First-principles data

Cd3 Mg1 S1 Te3 (space group R3m, rhombohedral), (11-20)-oriented surface, 4.5 Å thick layer | r2SCAN | E_vac − E_VBM: 5.93 eV
Ag1 Nb1 Se3 (space group Cmcm, orthorhombic), (100)-oriented surface, 5.2 Å thick layer | r2SCAN | E_vac − EF: 5.49 eV
Ag1 Au5, (10-10)-oriented slab, thickness ≈ 9 Å, indexed as {11-20} in the underlying hexagonal cell, Cu substituted for the outermost Au | HSE06 | theoretical bandgap: 0.00 eV
Pt5 Rh1 Y2 (space group Pbam, orthorhombic), neutral rhodium-site vacancy, 32-site supercell | r2SCAN | mean radial displacement of the defect's first coordination shell (positive outward): -0.015 Å | maximum host-atom displacement: 0.145 Å